Relaxed structures from a DFT study of the reaction O-H* + AlCl3 → O-AlCl2* + HCl (first ligand exchange) on hydroxylated wurtzite ZnO(10-10), with 3.0 terminal OH, 3.0 bridging OH and 3.0 H2O per nm²

They can include metastable forms and reference structures, such as a clean host or a free molecule. Learned potentials proposed many of the starting structures, and made any amorphous part.

A slab (AlCl2H31O80Zn64), relaxed in r2SCAN+rVV10 with the first 88 atoms held:
178
Lattice="12.9027 0 0 0 10.3924 0 0 0 30" pbc="T T F"
H 1.854 4.167 6.003
H 8.318 4.17 6.008
H 1.847 9.373 6
H 8.319 9.37 6.008
H 6.069 4.037 6.57
H 12.515 4.037 6.569
H 6.075 9.238 6.571
H 12.517 9.236 6.568
O 1.286 4.003 6.761
O 5.088 4.026 6.765
O 7.744 4.007 6.762
O 11.533 4.026 6.764
O 1.282 9.206 6.76
O 5.092 9.226 6.764
O 7.747 9.205 6.763
O 11.533 9.224 6.76
H 4.942 3.122 7.176
H 11.389 3.121 7.174
H 4.946 8.321 7.171
H 11.388 8.32 7.169
H 1.544 2.453 7.562
H 7.999 2.456 7.565
H 1.546 7.647 7.561
H 8.002 7.651 7.565
O 4.84 1.925 8.349
O 11.291 1.925 8.347
Zn 1.596 5.087 8.326
Zn 8.048 5.091 8.327
O 4.841 7.121 8.347
O 11.292 7.121 8.347
Zn 1.595 10.286 8.326
Zn 8.048 10.287 8.33
Zn 4.858 0.016 8.387
Zn 11.307 0.016 8.384
O 1.598 1.899 8.387
O 8.049 1.902 8.389
Zn 4.857 5.212 8.388
Zn 11.308 5.212 8.388
O 1.599 7.095 8.386
O 8.051 7.097 8.39
Zn 3.285 2.573 9.286
Zn 6.37 2.577 9.334
Zn 9.738 2.574 9.289
Zn 12.822 2.575 9.333
O 3.223 4.545 9.29
O 9.675 4.546 9.292
Zn 3.287 7.769 9.285
Zn 6.372 7.772 9.333
Zn 9.739 7.77 9.288
Zn 12.823 7.772 9.332
O 3.223 9.742 9.289
O 9.676 9.742 9.292
O 0.008 4.541 9.365
O 6.46 4.542 9.366
O 0.007 9.737 9.365
O 6.46 9.737 9.367
O 3.217 1.942 11.145
O 9.669 1.943 11.146
O 3.217 7.139 11.144
O 9.669 7.139 11.147
O 0 1.941 11.18
O 6.451 1.942 11.181
Zn 0.002 5.164 11.217
Zn 3.221 5.161 11.169
Zn 6.453 5.164 11.218
Zn 9.673 5.161 11.171
O 0 7.138 11.18
O 6.451 7.138 11.181
Zn 0.001 10.359 11.217
Zn 3.221 10.357 11.169
Zn 6.452 10.36 11.218
Zn 9.673 10.357 11.171
Zn 1.617 2.58 12.08
Zn 4.825 2.575 12.082
Zn 8.068 2.58 12.08
Zn 11.278 2.576 12.082
O 1.624 4.546 12.136
O 4.824 4.545 12.131
O 8.075 4.546 12.136
O 11.277 4.545 12.132
Zn 1.617 7.776 12.079
Zn 4.826 7.771 12.081
Zn 8.068 7.777 12.08
Zn 11.279 7.772 12.082
O 1.623 9.742 12.136
O 4.824 9.74 12.131
O 8.075 9.743 12.136
O 11.276 9.74 12.132
O 11.292 7.15 13.947
O 8.046 7.159 13.941
Zn 8.058 0.001 13.986
O 1.605 1.962 13.956
O 4.832 1.958 13.954
O 8.052 1.966 13.953
O 11.296 1.96 13.955
Zn 1.616 5.19 13.989
Zn 4.826 5.185 13.989
Zn 8.063 5.191 13.98
Zn 11.303 5.176 13.988
O 1.616 7.16 13.96
O 4.822 7.16 13.97
Zn 1.619 10.383 13.992
Zn 4.824 10.377 13.987
Zn 11.294 10.383 13.983
Zn 3.219 2.599 14.882
Zn 6.445 2.573 14.909
Zn 9.673 2.58 14.886
Zn 12.899 2.572 14.92
O 0.017 4.549 14.926
O 6.452 4.549 14.894
O 3.215 4.576 14.948
O 9.673 4.55 14.88
Zn 3.214 7.759 14.935
Zn 6.449 7.793 14.889
Zn 9.665 7.788 14.854
Zn 12.898 7.779 14.886
O 3.218 9.733 14.929
O 0.006 9.755 14.923
O 6.447 9.768 14.921
O 9.672 9.757 14.896
Zn 9.746 0.007 16.743
O 3.231 1.976 16.728
O 9.671 1.969 16.735
Zn 6.419 5.195 16.733
Zn 9.751 5.187 16.722
O 9.646 7.149 16.69
O 12.893 7.132 16.745
Zn 3.301 0.014 16.765
Zn 6.384 0.006 16.782
Zn 12.826 0.003 16.782
O 6.443 1.976 16.789
O 12.885 1.969 16.8
Zn 12.875 5.149 16.791
Zn 3.259 5.155 16.823
O 3.188 7.142 16.832
O 6.46 7.166 16.75
Zn 11.252 7.811 17.628
Zn 1.62 2.483 17.749
Zn 4.829 2.654 17.73
O 8.075 4.519 17.677
O 4.875 4.568 17.706
O 11.281 4.552 17.687
Zn 1.566 7.742 17.723
Zn 8.071 7.705 17.747
Zn 4.849 7.844 17.682
O 1.612 9.722 17.702
O 4.836 9.742 17.734
O 8.066 9.711 17.68
O 11.28 9.714 17.702
Zn 8.074 2.513 17.758
Zn 11.271 2.646 17.771
O 1.623 4.509 17.835
H 8.143 5.086 18.493
H 1.662 10.296 18.525
H 8.106 10.269 18.505
H 5.019 5.675 18.788
H 11.136 0.496 18.895
H 4.743 0.56 18.928
H 11.201 5.749 18.904
O 5.111 6.592 19.249
O 1.944 1.376 19.3
O 8.331 1.406 19.313
O 10.982 1.392 19.313
O 4.598 1.463 19.331
O 8.443 6.632 19.301
O 11.075 6.666 19.291
H 10.001 1.407 19.507
H 3.613 1.475 19.524
Al 1.486 5 19.533
H 10.094 6.686 19.511
O 1.205 6.763 19.452
H 0.361 7.035 19.838
H 4.491 6.54 19.99
H 7.832 6.746 20.033
H 1.398 1.612 20.058
H 7.76 1.574 20.067
Cl 12.788 3.952 20.474
Cl 3.257 4.583 20.658

A slab (AlCl2H31O80Zn64), relaxed in r2SCAN+rVV10 with the first 88 atoms held:
178
Lattice="12.9027 0 0 0 10.3924 0 0 0 30" pbc="T T F"
H 1.854 4.167 6.003
H 8.318 4.17 6.008
H 1.847 9.373 6
H 8.319 9.37 6.008
H 6.069 4.037 6.57
H 12.515 4.037 6.569
H 6.075 9.238 6.571
H 12.517 9.236 6.568
O 1.286 4.003 6.761
O 5.088 4.026 6.765
O 7.744 4.007 6.762
O 11.533 4.026 6.764
O 1.282 9.206 6.76
O 5.092 9.226 6.764
O 7.747 9.205 6.763
O 11.533 9.224 6.76
H 4.942 3.122 7.176
H 11.389 3.121 7.174
H 4.946 8.321 7.171
H 11.388 8.32 7.169
H 1.544 2.453 7.562
H 7.999 2.456 7.565
H 1.546 7.647 7.561
H 8.002 7.651 7.565
O 4.84 1.925 8.349
O 11.291 1.925 8.347
Zn 1.596 5.087 8.326
Zn 8.048 5.091 8.327
O 4.841 7.121 8.347
O 11.292 7.121 8.347
Zn 1.595 10.286 8.326
Zn 8.048 10.287 8.33
Zn 4.858 0.016 8.387
Zn 11.307 0.016 8.384
O 1.598 1.899 8.387
O 8.049 1.902 8.389
Zn 4.857 5.212 8.388
Zn 11.308 5.212 8.388
O 1.599 7.095 8.386
O 8.051 7.097 8.39
Zn 3.285 2.573 9.286
Zn 6.37 2.577 9.334
Zn 9.738 2.574 9.289
Zn 12.822 2.575 9.333
O 3.223 4.545 9.29
O 9.675 4.546 9.292
Zn 3.287 7.769 9.285
Zn 6.372 7.772 9.333
Zn 9.739 7.77 9.288
Zn 12.823 7.772 9.332
O 3.223 9.742 9.289
O 9.676 9.742 9.292
O 0.008 4.541 9.365
O 6.46 4.542 9.366
O 0.007 9.737 9.365
O 6.46 9.737 9.367
O 3.217 1.942 11.145
O 9.669 1.943 11.146
O 3.217 7.139 11.144
O 9.669 7.139 11.147
O 0 1.941 11.18
O 6.451 1.942 11.181
Zn 0.002 5.164 11.217
Zn 3.221 5.161 11.169
Zn 6.453 5.164 11.218
Zn 9.673 5.161 11.171
O 0 7.138 11.18
O 6.451 7.138 11.181
Zn 0.001 10.359 11.217
Zn 3.221 10.357 11.169
Zn 6.452 10.36 11.218
Zn 9.673 10.357 11.171
Zn 1.617 2.58 12.08
Zn 4.825 2.575 12.082
Zn 8.068 2.58 12.08
Zn 11.278 2.576 12.082
O 1.624 4.546 12.136
O 4.824 4.545 12.131
O 8.075 4.546 12.136
O 11.277 4.545 12.132
Zn 1.617 7.776 12.079
Zn 4.826 7.771 12.081
Zn 8.068 7.777 12.08
Zn 11.279 7.772 12.082
O 1.623 9.742 12.136
O 4.824 9.74 12.131
O 8.075 9.743 12.136
O 11.276 9.74 12.132
O 1.599 1.963 13.951
O 4.844 1.96 13.955
O 8.046 1.964 13.952
O 11.289 1.959 13.955
Zn 1.612 5.194 13.985
Zn 4.845 5.181 13.986
Zn 8.054 5.189 13.992
Zn 11.284 5.183 13.981
O 1.601 7.162 13.955
O 4.846 7.154 13.959
O 8.046 7.157 13.952
O 11.288 7.155 13.955
Zn 1.612 10.386 13.99
Zn 4.844 10.378 13.986
Zn 8.06 10.388 13.989
Zn 11.29 10.38 13.985
Zn 3.22 2.586 14.873
Zn 6.448 2.58 14.923
Zn 9.664 2.581 14.879
Zn 12.898 2.578 14.906
O 0.002 4.557 14.914
O 3.22 4.56 14.905
O 6.452 4.559 14.938
O 9.67 4.554 14.905
Zn 3.227 7.781 14.875
Zn 6.451 7.775 14.929
Zn 9.661 7.781 14.877
Zn 12.894 7.78 14.898
O 0.003 9.755 14.927
O 3.222 9.75 14.904
O 6.458 9.752 14.924
O 9.673 9.753 14.905
O 3.213 1.964 16.717
O 9.655 1.962 16.727
O 3.207 7.15 16.732
O 9.66 7.151 16.722
Zn 3.32 0.005 16.751
Zn 12.828 0.005 16.785
O 6.447 1.966 16.797
O 12.885 1.973 16.784
Zn 3.309 5.185 16.751
Zn 6.38 5.183 16.805
Zn 9.74 5.187 16.751
Zn 12.82 5.177 16.763
O 12.892 7.149 16.779
O 6.452 7.154 16.804
Zn 6.397 10.385 16.786
Zn 9.747 10.39 16.754
Zn 4.814 2.618 17.722
Zn 11.257 2.63 17.708
O 1.61 4.496 17.68
O 4.825 4.53 17.738
O 8.07 4.513 17.707
O 11.283 4.542 17.729
Zn 1.614 7.754 17.658
Zn 4.827 7.829 17.733
Zn 11.256 7.833 17.685
O 1.621 9.735 17.68
O 4.846 9.728 17.707
O 8.076 9.704 17.697
O 11.286 9.736 17.727
Zn 1.616 2.47 17.754
Zn 8.067 2.506 17.775
Zn 8.075 7.698 17.781
H 1.625 4.937 18.547
H 8.137 5.068 18.53
H 1.687 10.257 18.527
H 8.124 10.262 18.521
H 11.184 0.547 18.93
H 4.679 5.723 18.911
H 11.217 5.724 18.876
H 4.74 0.53 18.961
O 1.939 1.422 19.318
O 4.589 1.443 19.331
O 8.381 1.411 19.325
O 11.028 1.452 19.326
O 4.536 6.636 19.294
O 8.451 6.622 19.332
O 11.112 6.63 19.306
O 1.701 6.792 19.417
H 3.609 1.446 19.541
H 10.044 1.455 19.52
H 10.137 6.655 19.535
H 0.871 6.827 19.91
H 1.405 1.575 20.102
H 7.818 1.563 20.089
H 7.901 6.777 20.105
Al 3.214 6.918 20.416
Cl 3.356 8.954 21.005
Cl 3.047 5.415 21.89

A slab (AlCl2H31O80Zn64), relaxed in r2SCAN+rVV10 with the first 88 atoms held:
178
Lattice="12.9027 0 0 0 10.3924 0 0 0 30" pbc="T T F"
H 1.854 4.167 6.003
H 8.318 4.17 6.008
H 1.847 9.373 6
H 8.319 9.37 6.009
H 6.069 4.037 6.57
H 12.515 4.037 6.569
H 6.075 9.238 6.571
H 12.516 9.236 6.568
O 1.286 4.004 6.761
O 5.088 4.026 6.765
O 7.744 4.007 6.762
O 11.533 4.026 6.764
O 1.282 9.206 6.76
O 5.092 9.226 6.764
O 7.748 9.205 6.763
O 11.533 9.224 6.76
H 4.942 3.122 7.176
H 11.389 3.121 7.174
H 4.946 8.321 7.171
H 11.388 8.32 7.169
H 1.544 2.453 7.562
H 7.999 2.456 7.565
H 1.546 7.647 7.561
H 8.002 7.651 7.565
O 4.84 1.925 8.349
O 11.291 1.925 8.347
Zn 1.596 5.087 8.326
Zn 8.048 5.091 8.327
O 4.842 7.121 8.347
O 11.292 7.121 8.347
Zn 1.596 10.286 8.326
Zn 8.048 10.287 8.33
Zn 4.858 0.016 8.388
Zn 11.308 0.016 8.384
O 1.598 1.9 8.387
O 8.049 1.902 8.39
Zn 4.858 5.212 8.388
Zn 11.308 5.212 8.388
O 1.599 7.095 8.386
O 8.051 7.097 8.39
Zn 3.285 2.573 9.286
Zn 6.37 2.577 9.334
Zn 9.738 2.574 9.288
Zn 12.822 2.575 9.333
O 3.223 4.545 9.29
O 9.675 4.546 9.292
Zn 3.287 7.769 9.285
Zn 6.372 7.772 9.333
Zn 9.739 7.77 9.288
Zn 12.823 7.772 9.332
O 3.223 9.742 9.289
O 9.676 9.742 9.292
O 0.008 4.541 9.365
O 6.46 4.542 9.366
O 0.007 9.737 9.365
O 6.46 9.737 9.367
O 3.217 1.942 11.145
O 9.669 1.943 11.146
O 3.217 7.139 11.144
O 9.669 7.139 11.147
O 0 1.941 11.18
O 6.451 1.942 11.182
Zn 0.002 5.164 11.217
Zn 3.221 5.161 11.169
Zn 6.453 5.164 11.218
Zn 9.673 5.161 11.171
O 0 7.138 11.18
O 6.451 7.138 11.181
Zn 0.001 10.359 11.217
Zn 3.221 10.357 11.169
Zn 6.452 10.36 11.218
Zn 9.673 10.357 11.171
Zn 1.617 2.58 12.08
Zn 4.825 2.576 12.082
Zn 8.068 2.58 12.08
Zn 11.278 2.576 12.082
O 1.624 4.546 12.136
O 4.824 4.545 12.131
O 8.075 4.546 12.136
O 11.277 4.545 12.132
Zn 1.617 7.776 12.079
Zn 4.826 7.771 12.081
Zn 8.068 7.777 12.08
Zn 11.279 7.772 12.082
O 1.624 9.742 12.136
O 4.824 9.74 12.131
O 8.075 9.743 12.136
O 11.276 9.74 12.132
O 4.836 7.152 13.946
O 1.598 1.966 13.951
O 4.842 1.966 13.957
O 8.051 1.966 13.952
O 11.294 1.959 13.958
Zn 1.604 5.189 13.992
Zn 4.842 5.181 13.985
Zn 8.069 5.188 13.991
Zn 11.29 5.188 13.981
O 1.583 7.156 13.957
O 8.061 7.155 13.951
O 11.299 7.155 13.961
Zn 1.608 10.387 13.987
Zn 4.834 10.387 13.981
Zn 8.057 10.389 13.986
Zn 11.297 10.375 13.984
Zn 0.001 2.572 14.912
Zn 3.218 2.589 14.883
Zn 6.449 2.582 14.922
Zn 9.666 2.575 14.877
O 3.218 4.561 14.899
O 6.461 4.558 14.918
O 9.687 4.552 14.931
Zn 3.214 7.783 14.867
Zn 6.446 7.782 14.892
Zn 9.674 7.78 14.886
Zn 12.896 7.771 14.944
O 0.005 9.748 14.926
O 3.218 9.755 14.897
O 6.448 9.758 14.909
O 9.674 9.75 14.889
O 12.889 4.555 14.951
O 3.206 1.959 16.722
O 9.654 1.965 16.728
Zn 3.322 5.211 16.747
O 9.671 7.141 16.732
O 3.211 7.169 16.71
Zn 3.297 10.389 16.748
Zn 9.739 10.376 16.738
Zn 6.373 0.006 16.769
O 0.004 1.965 16.792
O 6.452 1.976 16.794
Zn 6.378 5.189 16.779
Zn 9.706 5.2 16.757
Zn 12.875 5.189 16.788
O 12.882 7.143 16.833
O 6.439 7.154 16.753
Zn 12.845 10.371 16.786
O 8.059 9.722 17.636
Zn 11.269 2.499 17.701
Zn 4.813 2.628 17.707
O 1.638 4.511 17.661
O 4.839 4.535 17.723
O 8.063 4.507 17.697
Zn 8.042 7.738 17.723
Zn 4.824 7.833 17.692
O 1.617 9.719 17.692
O 4.833 9.74 17.714
O 11.282 9.717 17.698
Zn 1.631 2.509 17.788
Zn 8.068 2.493 17.811
O 11.283 4.488 17.821
Zn 1.633 7.718 17.775
Zn 11.252 7.807 17.772
H 1.699 5.02 18.509
H 8.098 5.005 18.549
H 1.664 10.274 18.52
H 8.1 10.28 18.475
H 11.171 0.446 18.905
H 4.732 0.541 18.917
H 4.793 5.762 18.934
O 8.34 1.284 19.28
O 1.924 1.403 19.325
O 4.577 1.444 19.319
O 11.041 1.352 19.322
O 2.066 6.674 19.308
O 4.652 6.672 19.317
O 8.321 6.764 19.327
O 10.903 6.758 19.429
H 3.595 1.448 19.516
H 10.067 1.381 19.534
Al 11.202 5.026 19.531
H 3.658 6.686 19.508
H 9.904 6.876 19.57
H 7.846 1.477 20.081
H 1.376 1.622 20.085
H 1.496 6.691 20.082
H 7.73 6.92 20.068
Cl 9.59 4.034 20.526
Cl 0.117 4.437 20.496

A slab (AlCl2H31O80Zn64), relaxed in r2SCAN+rVV10 with the first 88 atoms held:
178
Lattice="12.9027 0 0 0 10.3924 0 0 0 30" pbc="T T F"
H 1.854 4.167 6.003
H 8.318 4.17 6.008
H 1.847 9.373 6
H 8.319 9.37 6.009
H 6.069 4.037 6.57
H 12.515 4.037 6.569
H 6.075 9.238 6.571
H 12.516 9.236 6.568
O 1.286 4.004 6.761
O 5.088 4.026 6.765
O 7.744 4.007 6.762
O 11.533 4.026 6.764
O 1.282 9.206 6.76
O 5.092 9.226 6.764
O 7.748 9.205 6.763
O 11.533 9.224 6.76
H 4.942 3.122 7.176
H 11.389 3.121 7.174
H 4.946 8.321 7.171
H 11.388 8.32 7.169
H 1.544 2.453 7.562
H 7.999 2.456 7.565
H 1.546 7.647 7.561
H 8.002 7.651 7.565
O 4.84 1.925 8.349
O 11.291 1.925 8.347
Zn 1.596 5.087 8.326
Zn 8.048 5.091 8.327
O 4.842 7.121 8.347
O 11.292 7.121 8.347
Zn 1.596 10.286 8.326
Zn 8.048 10.287 8.33
Zn 4.858 0.016 8.388
Zn 11.308 0.016 8.384
O 1.598 1.9 8.387
O 8.049 1.902 8.39
Zn 4.858 5.212 8.388
Zn 11.308 5.212 8.388
O 1.599 7.095 8.386
O 8.051 7.097 8.39
Zn 3.285 2.573 9.286
Zn 6.37 2.577 9.334
Zn 9.738 2.574 9.288
Zn 12.822 2.575 9.333
O 3.223 4.545 9.29
O 9.675 4.546 9.292
Zn 3.287 7.769 9.285
Zn 6.372 7.772 9.333
Zn 9.739 7.77 9.288
Zn 12.823 7.772 9.332
O 3.223 9.742 9.289
O 9.676 9.742 9.292
O 0.008 4.541 9.365
O 6.46 4.542 9.366
O 0.007 9.737 9.365
O 6.46 9.737 9.367
O 3.217 1.942 11.145
O 9.669 1.943 11.146
O 3.217 7.139 11.144
O 9.669 7.139 11.147
O 0 1.941 11.18
O 6.451 1.942 11.182
Zn 0.002 5.164 11.217
Zn 3.221 5.161 11.169
Zn 6.453 5.164 11.218
Zn 9.673 5.161 11.171
O 0 7.138 11.18
O 6.451 7.138 11.181
Zn 0.001 10.359 11.217
Zn 3.221 10.357 11.169
Zn 6.452 10.36 11.218
Zn 9.673 10.357 11.171
Zn 1.617 2.58 12.08
Zn 4.825 2.576 12.082
Zn 8.068 2.58 12.08
Zn 11.278 2.576 12.082
O 1.624 4.546 12.136
O 4.824 4.545 12.131
O 8.075 4.546 12.136
O 11.277 4.545 12.132
Zn 1.617 7.776 12.079
Zn 4.826 7.771 12.081
Zn 8.068 7.777 12.08
Zn 11.279 7.772 12.082
O 1.624 9.742 12.136
O 4.824 9.74 12.131
O 8.075 9.743 12.136
O 11.276 9.74 12.132
O 1.598 1.963 13.953
O 4.846 1.96 13.954
O 8.048 1.964 13.953
O 11.29 1.961 13.955
Zn 1.608 5.192 13.988
Zn 4.845 5.18 13.986
Zn 8.061 5.19 13.989
Zn 11.29 5.181 13.987
O 1.599 7.16 13.954
O 4.847 7.153 13.957
O 8.046 7.159 13.952
O 11.289 7.153 13.956
Zn 1.609 10.386 13.99
Zn 4.846 10.38 13.982
Zn 8.057 10.388 13.99
Zn 11.286 10.382 13.982
Zn 3.222 2.589 14.868
Zn 6.449 2.577 14.926
Zn 9.664 2.582 14.88
Zn 12.896 2.588 14.906
O 0.004 4.566 14.936
O 3.219 4.562 14.906
O 6.457 4.556 14.926
O 9.673 4.556 14.907
Zn 3.225 7.774 14.873
Zn 6.451 7.778 14.924
Zn 9.663 7.781 14.877
Zn 12.894 7.772 14.906
O 3.225 9.744 14.894
O 12.9 9.747 14.914
O 6.454 9.755 14.931
O 9.67 9.753 14.905
Zn 3.327 0.003 16.734
O 3.233 1.962 16.71
O 9.655 1.963 16.727
O 3.204 7.144 16.731
O 9.658 7.152 16.722
Zn 9.74 -0.001 16.753
Zn 12.81 0.004 16.765
O 6.445 1.962 16.8
O 12.877 1.971 16.777
Zn 3.3 5.178 16.758
Zn 6.399 5.19 16.784
Zn 9.748 5.187 16.755
Zn 12.828 5.179 16.8
O 6.448 7.162 16.799
O 12.9 7.152 16.797
Zn 6.386 10.382 16.795
O 1.616 9.765 17.631
Zn 1.623 2.441 17.729
Zn 4.818 2.635 17.728
Zn 11.257 2.633 17.712
O 1.614 4.473 17.683
O 4.844 4.542 17.715
O 8.074 4.514 17.703
O 11.281 4.543 17.744
Zn 1.624 7.779 17.653
Zn 4.819 7.818 17.732
Zn 11.254 7.831 17.69
O 4.835 9.722 17.729
O 8.07 9.708 17.7
O 11.279 9.734 17.724
Zn 8.066 2.506 17.774
Zn 8.072 7.703 17.775
H 8.131 5.069 18.526
H 1.666 10.298 18.479
H 8.121 10.267 18.523
H 1.69 4.716 18.625
H 4.732 0.537 18.931
H 11.182 0.542 18.921
H 4.724 5.713 18.854
H 11.203 5.747 18.92
O 1.922 1.365 19.292
O 4.585 1.443 19.325
O 8.38 1.411 19.326
O 11.03 1.446 19.323
O 4.547 6.607 19.286
O 8.422 6.624 19.33
O 11.071 6.655 19.324
H 3.604 1.452 19.524
H 10.047 1.451 19.52
H 10.09 6.67 19.531
O 1.792 7.236 19.548
H 1.402 1.573 20.073
H 7.822 1.569 20.092
H 7.867 6.781 20.099
H 0.99 7.363 20.065
Al 3.206 6.559 20.42
Cl 2.693 4.478 20.699
Cl 3.551 7.659 22.179
